First-principles data

Crystal & Symmetry & System & Functional & Remark & Formation enthalpy [eV] \\
\hline
ordered PtS$_{0.5}$Se$_{1.5}$ & P3m1 & neutral S$_{\mathrm{i}}$ center, supercell size: 24 atoms, reference: pure elements & r2SCAN+D3(BJ) & - & 1.3 \\
La5SnGe2 & Fmmm & neutral O interstitial, 32-atom cell, from the pure elements & HSE06 & doubtful: it includes the strain energy of another functional's geometry & -6.1 \\
Ta$_{13}$W$_3$ & Amm2 & neutral H$_{\mathrm{i}}$ center, 32-atom supercell, W-rich conditions & r2SCAN+D3(BJ) & - & -0.6 \\
ordered Sr$_{0.25}$Ca$_{0.75}$Zn$_2$ & P3m1 & neutral V$_{\mathrm{Zn}}$ center (site 4 of 4), supercell size: 36 atoms, reference: pure elements & PET-OMat-S (machine-learned potential) & - & 0.9 \\
β-LiFePO$_4$ & - & neutral V$_{\mathrm{Fe}}$ center, supercell size: 28 atoms, reference: pure elements & r2SCAN+rVV10 & doubtful: it includes the strain energy of another functional's geometry & 1.4 \\
NbRh$_2$Zn & I4/mmm & neutral Nb$_{\mathrm{Zn}}$ center, supercell size: 32 atoms, reference: pure elements & PET-MAD-S 1.6 (machine-learned potential) & doubtful: it relaxed to a cell whose proportions differ from the given one's by over 8% & 1.8 \\
Si2GeSn & Pmm2 & neutral Si vacancy (next to 2 Ge and 2 Si), under +1.5% of biaxial strain in the (001) plane ({001} on the underlying tetragonal axes), 32-atom cell, from the pure elements & LDA & doubtful: it includes the strain energy of another functional's geometry & 2.8 \\
Mg$_2$BeCd$_3$Te$_6$ & P3m1 & neutral V$_{\mathrm{Te}}$ center (site 6 of 6), supercell size: 48 atoms, reference: pure elements & HSE06 & - & 3.2 \\